Calculated properties

Gd3Si5 on Si(001), with segregated Sb
functional: r2SCAN with HSE06 band edges
remark: this method failed its lab check; 4f levels left out
barrier height Φ$_{Bn}$: 0.51 eV
barrier height Φ$_{Bp}$: 0.61 eV

cubic C(110) with a rutile RuO$_{2}$(100) overlayer
functional: r2SCAN+rVV10 with HSE06 band edges
remark: this method failed a lab check: a barrier's change between two metals on one substrate
barrier height Φ$_{Bn}$: 4.25 eV
barrier height Φ$_{Bp}$: 1.05 eV

Nb$_{3}$Sn/CdS(000$\bar{1}$)
functional: r2SCAN with HSE06 band edges
remark: this method failed its lab check
barrier height Φ$_{Bn}$: 0.98 eV
barrier height Φ$_{Bp}$: 1.18 eV

tetragonal Ag$_{2}$BaGeS$_{4}$(110) with a cubic PdCu$_{3}$(110) overlayer
functional: r2SCAN+rVV10 with HSE06 band edges
remark: this method failed a lab check: a barrier's change between two metals on one substrate
barrier height Φ$_{Bn}$: 0.62 eV
barrier height Φ$_{Bp}$: 1.00 eV

Co in place of Ti at the interface of Ti5Si3(0001) on Si(111), 1.95×10¹⁴ per cm²
functional: HSE06 hybrid DFT
remark: another sort of site lies lower; a nearly equal site gives another shift; an idealized interface; the same calculation in r2SCAN failed its lab check
n-type SBH: 0.57 eV
SBH for holes: 0.59 eV

a-La$_{0.7}$Si$_{0.3}$O$_{1.65}$–Si interface
functional: r2SCAN with hybrid band edges, after melting in r2SCAN
remark: this method failed its lab check
conduction band offset (La$_{0.7}$Si$_{0.3}$O$_{1.65}$ relative to Si): 2.046 eV
valence band offset (hole barrier): 2.876 eV

single-layer InSe supported on Al(100)
functional: r2SCAN+rVV10 with HSE06 band edges
remark: this method failed a lab check: a barrier's change between two contacts, against spectra
barrier height Φ$_{Bn}$: 0.357 eV
barrier height Φ$_{Bp}$: 2.055 eV

RhAs on c-BN(001)
functional: r2SCAN with HSE06 band edges
remark: this method failed its lab check
barrier height Φ$_{Bn}$: 3.24 eV
barrier height Φ$_{Bp}$: 2.54 eV

monoclinic La$_{2}$Si$_{2}$O$_{7}$(001) with a cubic HoTl(111) overlayer
functional: r2SCAN+rVV10 with HSE06 band edges
remark: this method failed a lab check: a barrier's change between two metals on one substrate; 4f levels left out
barrier height Φ$_{Bn}$: 1.17 eV
barrier height Φ$_{Bp}$: 5.78 eV

RuO$_{2}$/Si(111)
functional: r2SCAN with HSE06 band edges
remark: this method failed its lab check
barrier height Φ$_{Bn}$: 0.32 eV
barrier height Φ$_{Bp}$: 0.80 eV

PtSi/Si(100), with interfacial Zn
functional: r2SCAN with HSE06 band edges
remark: this method failed its lab check
barrier height Φ$_{Bn}$: 0.67 eV
barrier height Φ$_{Bp}$: 0.45 eV

K/β-Ga$_{2}$O$_{3}$(001)
functional: r2SCAN with HSE06 band edges
remark: this method failed its lab check
barrier height Φ$_{Bn}$: -0.29 eV
barrier height Φ$_{Bp}$: 4.47 eV

Au(001) on top of Ta$_{2}$O$_{5}$(100)
functional: r2SCAN+rVV10 with HSE06 band edges
barrier height Φ$_{Bn}$: 0.70 eV
measured: Au on Ta2O5: Schottky barrier for electrons = 1.6 eV (film, top electrode)

RuGa/AlGaN$_{2}$(000$\bar{1}$)
functional: r2SCAN with HSE06 band edges
remark: this method failed its lab check
barrier height Φ$_{Bn}$: 2.39 eV
barrier height Φ$_{Bp}$: 1.79 eV

ScCo2 on 3C-SiC(001)
functional: r2SCAN with HSE06 band edges
remark: this method failed its lab check
barrier height Φ$_{Bn}$: 0.78 eV
barrier height Φ$_{Bp}$: 1.44 eV

Fd-3m Pd13Te3(100) on R-3m AgInO2(01-12)
functional: r2SCAN+rVV10 with HSE06 band edges
remark: this method failed a lab check: a barrier's change between two metals on one substrate
barrier height Φ$_{Bn}$: 0.25 eV
barrier height Φ$_{Bp}$: 1.37 eV

Ti$_{5}$Si$_{3}$/CdZnTe$_{2}$(110)
functional: r2SCAN with HSE06 band edges
remark: this method failed a lab check: a barrier's change between two contacts on one III–V crystal; this method failed a lab check: a barrier's change between two nitrides or other such compounds on Si or Ge
barrier height Φ$_{Bn}$: 0.53 eV
barrier height Φ$_{Bp}$: 0.95 eV

PtGe/ZnO(0001)
functional: r2SCAN with HSE06 band edges
remark: this method failed its lab check
barrier height Φ$_{Bn}$: 0.27 eV
barrier height Φ$_{Bp}$: 2.23 eV

Sb(0001) on top of AlN(11$\bar{2}$0)
functional: r2SCAN+rVV10 with HSE06 band edges
barrier height Φ$_{Bn}$: 3.27 eV

Nb$_{3}$Au/H-terminated diamond(110)
functional: r2SCAN with HSE06 band edges
remark: this method failed its lab check
barrier height Φ$_{Bn}$: 4.84 eV
barrier height Φ$_{Bp}$: 0.46 eV

orthorhombic Ca$_{2}$SnO$_{4}$(010) with a rhombohedral Bi$_{4}$Se$_{3}$(0001) overlayer
functional: r2SCAN+rVV10 with HSE06 band edges
remark: this method failed a lab check: a barrier's change between two metals on one substrate
barrier height Φ$_{Bn}$: 1.66 eV
barrier height Φ$_{Bp}$: 2.82 eV

ScRu on InAs(110)
functional: r2SCAN with HSE06 band edges
remark: this method failed its lab check
barrier height Φ$_{Bn}$: -0.55 eV
barrier height Φ$_{Bp}$: 0.80 eV

Sc$_{3}$Si$_{5}$/InAlP$_{2}$(110)
functional: r2SCAN with HSE06 band edges
remark: this method failed a lab check: a barrier's change between two contacts on one III–V crystal; this method failed a lab check: a barrier's change between two nitrides or other such compounds on Si or Ge
barrier height Φ$_{Bn}$: 0.81 eV
barrier height Φ$_{Bp}$: 1.42 eV

NbGe$_{2}$/GaSb(100)
functional: r2SCAN with HSE06 band edges
remark: this method failed a lab check: a barrier's change between two contacts on one III–V crystal; this method failed a lab check: a barrier's change between two nitrides or other such compounds on Si or Ge
barrier height Φ$_{Bn}$: 0.32 eV
barrier height Φ$_{Bp}$: 0.22 eV

SiO$_{2}$(101) [P4$_{1}$2$_{1}$2] with a cubic LaPd$_{3}$(111) overlayer
functional: r2SCAN+rVV10 with HSE06 band edges
remark: this method failed a lab check: a barrier's change between two metals on one substrate
barrier height Φ$_{Bn}$: 2.87 eV
barrier height Φ$_{Bp}$: 4.68 eV

Si(111)/Y$_{3}$Si$_{5}$(0001) heterointerface with Ga atoms occupying Si sites, 1.3·10¹⁴ at./cm²
functional: r2SCAN meta-GGA
remark: a nearly equal site gives another shift; an idealized interface; this method failed its lab check
n-type SBH: 0.32 eV
SBH for holes: 0.46 eV

P63/mmc Re(10-10) on P-4m2 InGaP2(001) [zincblende (100)]
functional: r2SCAN+rVV10 with HSE06 band edges
remark: this method failed a lab check: a barrier's change between two metals on one substrate
barrier height Φ$_{Bn}$: 0.75 eV
barrier height Φ$_{Bp}$: 1.03 eV

monolayer MoSSe (Se side down) on In(101)
functional: r2SCAN+rVV10 with HSE06 band edges
remark: this method failed a lab check: a barrier's change between two contacts, against spectra
barrier height Φ$_{Bn}$: 0.539 eV
barrier height Φ$_{Bp}$: 1.409 eV

Sb(0001) on TiO2(110) (brookite structure)
functional: r2SCAN+rVV10 with HSE06 band edges
barrier height Φ$_{Bn}$: 0.56 eV

HfB$_{2}$/Ge(111)
functional: r2SCAN with HSE06 band edges
remark: this method failed its lab check
barrier height Φ$_{Bn}$: 0.67 eV
barrier height Φ$_{Bp}$: -0.01 eV

tetragonal YPO$_{4}$(100) with a trigonal ZrTe$_{2}$(0001) overlayer
functional: r2SCAN+rVV10 with HSE06 band edges
remark: this method failed a lab check: a barrier's change between two metals on one substrate
barrier height Φ$_{Bn}$: 4.09 eV
barrier height Φ$_{Bp}$: 3.78 eV

Zn on AlP(110)
functional: r2SCAN with HSE06 band edges
remark: this method failed a lab check: a barrier's change between two contacts on one III–V crystal; this method failed a lab check: a barrier's change between two nitrides or other such compounds on Si or Ge
barrier height Φ$_{Bn}$: 0.86 eV
barrier height Φ$_{Bp}$: 1.40 eV